First-principles data

With DFT-PBEsol, we obtain for iron monoxide (FeO) (I4/mmm, tetragonal) (keeping the FeN lattice) a computed energy band gap of 0.0 eV.
With DFT-HSE06, we obtain for GdCu2Al3 (P6/mmm, hexagonal) a computed energy band gap of 0.0 eV.
Calculations on ZrSnPtSe6 (P3m1) (+1% biaxial strain in the (0001) plane) with r2SCAN+D3(BJ) yield a computed energy band gap of 0.2 eV.
Calculations on Ga4In3N7 (R3m, rhombohedral) with PBE0 yield a computed energy band gap of 1.9 eV.
Calculations on Cd5BeS3Te3 (Cm) with DFT-r2SCAN yield a computed energy band gap of 1.2 eV.
With mBEEF, we obtain for Mn2CoAuSb2 (P-4m2, tetragonal) a computed energy band gap of 0.0 eV.
Calculations on tin(II) oxide (SnO) (Cmc21, orthorhombic) with DFT-HSE06 yield a computed energy band gap of 2.1 eV. As measured, SnO (P4/nmm) has a band gap of 0.7 eV (indirect, optical absorption).
Calculations on Ti4PtCu3 (Pmm2, orthorhombic) with DFT-r2SCAN yield a computed energy band gap of 0.0 eV.
Calculations on Ag4HF3 (Pm-3m, cubic) with evGW0@PBEsol yield a computed energy band gap of 1.4 eV.
Calculations on Mg3ZnO4 (Cmmm, orthorhombic) (keeping the Mg3MnO4 lattice) with DFT-HSE06 yield a computed energy band gap of 5.0 eV.
Calculations on La4Ni3PtO10 (P-1, triclinic) (-2% (001) biaxial strain) with DFT-PBEsol yield a computed energy band gap of 0.0 eV.
Calculations on CrGa2Bi2 (Ibam, orthorhombic) with MGGAC yield a computed energy band gap of 0.0 eV.